First-principles data

GGA-PBEsol gives rosiaite-type NiSb<sub>2</sub>O<sub>6</sub> a net magnetization of 0.22 μB per atom. SCAN gives MnFeCo3Ni3 in P-4m2 (at 12 GPa) a net magnetization of 1.61 μB per atom. GGA-PBEsol gives VWO<sub>5</sub> in Pmn2<sub>1</sub> ((001) biaxial strain, ε = -1.2%) a net magnetization of 0.11 μB per atom. LDA predicts that CoNiO<sub>2</sub> in R-3m (+1.5% strain along the [0001] axis, no transverse cell relaxation) has a net magnetization of 0.25 μB per atom. LAK gives VNiSi in F-43m (same cell size and shape as TaNiSi) a net magnetization of 0.33 μB per atom. rev-vdW-DF2 predicts that WMnP2Br2 in P-6m2 (on the lattice of WMoP2Br2) has a net magnetization of 0.74 μB per atom. GGA-PBEsol gives Fe<sub>3</sub>GaO<sub>6</sub> in R3 ((0001) biaxial strain, ε = +1%) a net magnetization of 0.50 μB per atom. LDA predicts that Hf<sub>4</sub>Zr<sub>3</sub>Mn in Pmm2 (under +3.38% shear between [001] and [010]) has a net magnetization of 0.42 μB per atom.